WTiP (P$\bar{6}$2m) by r²SCAN -> free-carrier plasma frequency 2.52 eV, root-mean-square Fermi velocity 3.39 ×10⁵ m/s, ρλ 28.6 ×10⁻¹⁶ Ω m², minimum plasma energy ħω_p 2.11 eV, Drude plasma energy (maximum over directions) 3.17 eV, resistivity scaling figure of merit ρλ for the best axis 18.5 ×10⁻¹⁶ Ω m²
Zr$_3$Y$_2$Si$_4$ (P2$_1$/c) by r²SCAN -> elastic constant C$_{11}$ 215 GPa, elastic constant C$_{12}$ 73.0 GPa, elastic constant C$_{13}$ 66.0 GPa, elastic constant C$_{22}$ 214 GPa, elastic constant C$_{23}$ 63.7 GPa, elastic constant C$_{33}$ 204 GPa
La2Pd5 (Cccm) by r²SCAN -> Im ε$_{inter}$ at ħω = 3 eV 15, Im ε$_{inter}$ at ħω = 5 eV 10
PaCs$_3$F$_8$ (I4/mmm) by HSE -> calculated E$_g$ 6.75 eV
MnCrAs$_2$ (Pmma) by r²SCAN -> chromium 3d occupation number per atom 4.9, barycentre of the filled part of the Cr 3d band referenced to the Fermi energy -2.23 eV, manganese 3d occupation number per atom 5.5, barycentre of the filled part of the Mn 3d band referenced to the Fermi energy -3.52 eV, arsenic 4s occupation number per atom 1.7, barycentre of the filled part of the As 4s band referenced to the Fermi energy -11.40 eV
Zn$_2$MnSc$_8$ (C2/m) by r²SCAN -> elastic constant C$_{11}$ 105 GPa, elastic constant C$_{12}$ 36.0 GPa, elastic constant C$_{13}$ 43.0 GPa, elastic constant C$_{22}$ 118 GPa, elastic constant C$_{23}$ 45.5 GPa, elastic constant C$_{33}$ 91.4 GPa
Cr$_2$LiF$_6$ (Pc) by r²SCAN+U -> m$_e$* (DOS) 6.3 m₀, N$_c$ at 300 K 4e+20 cm⁻³, gap to the next-higher conduction band in the same spin channel 0.00 eV, spin splitting between the conduction band edges 1.17 eV, effective mass of holes 27 m₀, density of states effective mass of holes 20 m₀
Ca2Rh4AgSb3 (P-4m2) by r²SCAN -> (ρλ)_max (worst transport axis) 21.5 ×10⁻¹⁶ Ω m²
double perovskite UMgSr$_2$O$_6$ by r²SCAN -> splitting of the top two valence bands 0.00 eV
HgPoCl (C2/m) by r²SCAN+rVV10 -> average electron effective mass 0.12 m₀
PuScRbBr$_6$ (P$\bar{3}$1c) by r²SCAN+U -> calculated min. direct gap 0.42 eV, calculated fundamental gap including spin–orbit effects 0.34 eV
CaSr$_3$Ba$_3$ (C2/m) by r²SCAN -> calculated E$_g$ 0.00 eV